| formula | symmetry | system | theory | calculated smallest direct gap [eV] |
|---|---|---|---|---|
| Zn4S3Te | P3m1 | (11-20) surface, 5.9 Å film | RPBE | 2.398 |
| C1 Ge1 Si4 | #44 | (010) face, slab thickness = 3.6 Å | PBE | 0.194 |